[ωB97M-V//r2SCAN+rVV10] F₂ on hydroxylated α-cristobalite SiO₂(101) with 4.9 Q3 silanols per nm², associative (non-dissociative) adsorption at 0.61 nm⁻² (remark: the same calculation in r2SCAN+rVV10 missed its lab check; at best metastable, as a reacted form is lower in r2SCAN+rVV10): binding energy to the surface (negative if bound) = -0.12 eV
[r²SCAN] amorphous form of InGaZnO₄, Zn atom (bonded to 4 O; 2.78 Å from the defect) at interstitial H (charge -1; as a hydroxyl; nearest metals In at 2.6 Å, Zn at 2.6 Å, Ga at 2.7 Å, In at 2.7 Å and In at 2.7 Å) (remark: such values missed their lab check; a learned potential made the glass; metals trap two of the electrons, and in HSE06 such forms are almost never as stable as charge +1): ⁶⁷Zn quadrupole coupling constant (C_Q) = 21.3 MHz, quadrupole asymmetry parameter η = 0.56